* Pd3Pt (space group I4/mmm), neutral point defect H_{i}, supercell size: 32 atoms, chemical potential limit: Pd-rich: PBEsol defect formation enthalpy ΔHf -0.14 eV
* Au5Pd5Sc2 (space group C2/m), point defect Cu_{Au} (next to 4 Au, 6 Pd and 2 Sc), site fraction 1/15: MS-PBEl mean density of states in a window of roughly ±0.4 eV centred on EF 0.318 states/eV per atom